Simulation summary

According to r²SCAN+rVV10 with HSE06 band edges, the MgI$_2$ (0001) (P$\bar{3}$m1)/GaAs (111)B (F$\bar{4}$3m) heterointerface has a valence offset (film less substrate) of -2.58 eV and a conduction offset (film less substrate) of 0.256 eV.
According to r2SCAN, Nb$_2$CP MAX phase (partner: Ru(0001), face: (0 0 1)) has a work of adhesion to Ru(0001) by r2SCAN of 4.92 J/m².
At the r²SCAN+rVV10 level, NaH$_3$Se$_2$O$_6$ (space group P2$_1$/c) shows a volume of 11.4 Å³ per atom.
According to r²SCAN with HSE06 band edges, Pd$_2$Si in contact with InAs (110) (remark: this method failed a lab check: a barrier's change between two contacts on one III–V crystal; this method failed a lab check: a barrier's change between two nitrides or other such compounds on Si or Ge) has an electron barrier of -0.450 eV and a hole barrier of 0.699 eV.
According to r²SCAN+rVV10, K$_2$O (111) (Fm$\bar{3}$m) covered by HfN (100) (Fm$\bar{3}$m) has a shortest distance across of 3.03 Å and an interface dipole of 0.839 eV.
According to r²SCAN+rVV10, InP (110) (F$\bar{4}$3m) covered by HfSe$_2$ (0001) (P$\bar{3}$m1) has a work of separation of 0.228 J/m², a shortest distance across of 3.19 Å and an interface dipole of 0.0357 eV.
According to r²SCAN+rVV10, BaSnO$_3$ (100) (Pm$\bar{3}$m) covered by ZnSb (010) (Pbca) has a work of separation of 1.15 J/m², a shortest distance across of 2.01 Å and an interface dipole of 0.859 eV.
At the r2SCAN level, TaAs (space group I4$_1$md) shows a density of 12.25 g/cm³, an energy above competing phases of -54 meV/atom, a cohesive energy of 6.05 eV/atom and a states at Fermi level of 0.05 per eV per atom.